At the AM05 level, In<sub>2</sub>GaAsP<sub>2</sub> (#9) (remark: doubtful: it includes the strain energy of another functional's geometry) shows an energy of mixing from Ga3AsP2 and In3AsP2 in the Cc structure of 11.03 meV/atom.